Simulation summary

4H-ZnS (space group P6₃mc), In_Zn (site 1 of 2), 1 in 16 by DFT (LDA) (remark: doubtful: it includes the strain energy of another functional's geometry) -> substitution energy 2.06 eV
Sb₄S₃Te₃, Br_S (5-fold site) in a sheet, 1 in 6 by DFT-PBEsol (remark: doubtful: it includes the strain energy of another functional's geometry) -> substitution energy 0.14 eV
cubic TiSrO₃ (space group Pm3̄m), Ba_Sr, 1 in 8 by DFT-PBEsol -> substitution energy 0.33 eV
TaAgS₃ (space group Cmcm), Mo_Ta, 1 in 6 by MACE-MPA-0 (machine-learned potential) -> substitution energy 1.63 eV
Ga₈Se₅S₃ (space group P1), Cl_S (site 2 of 3), 1 in 6 by PBE+D3(BJ) -> substitution energy 0.92 eV
Pb₆SeTe₅ (space group P1̄), Sb_Te (site 2 of 3), 1 in 10 by DFT-PBE -> substitution energy 1.34 eV
4H-Ag (space group P6₃/mmc), Co_Ag (site 1 of 2), 1 in 36 by PET-OMat-S (machine-learned potential) -> substitution energy 1.40 eV
AuSrSi₃ (space group I4mm), Ag_Au, 1 in 5 by DFT-r2SCAN (remark: doubtful: it includes the strain energy of another functional's geometry) -> substitution energy 1.00 eV
Zr₄C₃N (space group R3̄m), F_N, 1 in 4 by DFT-PBE -> substitution energy -0.45 eV
OsV₆Ge (space group Pm3̄), As_Ge, 1 in 4 by DFT-PBE -> substitution energy -0.18 eV
AlIn₅P₆ (space group P4̄m2), Te_P (site 2 of 3), 1 in 12 by DFT-PBE -> substitution energy 0.93 eV
Cu₂Mg Laves phase, Li_Cu, 1 in 16 by DFT-PBE -> substitution energy 0.20 eV
GaAlW₂B₂ (space group C2), Pb_Al, 1 in 5 by DFT-PBE -> substitution energy 3.86 eV
CuCaO₂ (space group P4/mmm), Na_Ca, 1 in 8 by DFT-PBEsol -> substitution energy 3.70 eV
Al₁₀MoW (space group P312), Pb_Al (site 2 of 5), 1 in 30 by PET-OMat-S (machine-learned potential) -> substitution energy 2.65 eV
Pd₂CaGe₂ (space group I4/mmm), Hf_Ca, 1 in 5 by DFT-PBEsol -> substitution energy 1.38 eV
zinc-blende InSb (space group F4̄3m), Se_Sb, 1 in 16 by r2SCAN+rVV10 (remark: doubtful) -> substitution energy -0.08 eV
Al₃InO₆ (space group R3), Cd_In, 1 in 4 by DFT-PBEsol -> substitution energy 3.06 eV
GeSiO₄ (space group Cmmm), Sb_Si, 1 in 4 by DFT (LDA) (remark: doubtful: it includes the strain energy of another functional's geometry) -> substitution energy 6.39 eV
BN (space group P-6m2), S substituting for N (site 1 of 2), 1 in 18 by DFT-r2SCAN (remark: doubtful: it includes the strain energy of another functional's geometry) -> substitution energy 7.20 eV
HfSiTe (space group P4/nmm), I_Te, 1 in 8 by PBE+D3(BJ) -> substitution energy 0.02 eV
Ir7Pt (space group Cmmm), Pd substituting for Pt, 1 in 4 by DFT-r2SCAN -> substitution energy 0.16 eV
SnCaLi (space group P6̄m2), Zn_Li (3-fold site), 1 in 12 by r2SCAN+rVV10 -> substitution energy -0.03 eV
CsCl-type AlCo, Mo_Al, 1 in 16 by PET-OMat-S (machine-learned potential) -> substitution energy 1.90 eV
TiSiC₂ (space group P3m1), vanadium substituting for Ti (site 1 of 3), 1 in 9 by PET-OMat-S (machine-learned potential) -> substitution energy 0.33 eV
CoSe (space group P-3m1), Cu substituting for Co, 1 in 18 by DFT-PBEsol -> substitution energy 0.11 eV
SnGeSi (space group P3m1), Tl_Sn (next to 4 Ge), 1 in 8 by DFT-PBEsol (remark: doubtful) -> substitution energy 0.78 eV
AlGa₂PAs₂ (space group I4̄m2), Zn_Al, 1 in 5 by PBE+D3(BJ) (remark: doubtful: it includes the strain energy of another functional's geometry) -> substitution energy 1.19 eV
MoReS3Te (space group P3m1), Sb substituting for Te, 1 in 4 by revTPSS (remark: doubtful: it includes the strain energy of another functional's geometry) -> substitution energy -0.27 eV
rock-salt NaF (space group Fm3̄m), Hg_Na, 1 in 16 by DFT-r2SCAN (remark: doubtful: it includes the strain energy of another functional's geometry) -> substitution energy 5.03 eV
CuSnO₂ (space group P4mm), Al_Cu, 1 in 8 by PBE+D3(BJ) -> substitution energy -4.38 eV
MgCd₂S₃ (space group P3m1), As_S (next to 1 Cd and 3 Mg), 1 in 12 by PET-OMat-S+D3(BJ) (machine-learned potential) -> substitution energy 3.17 eV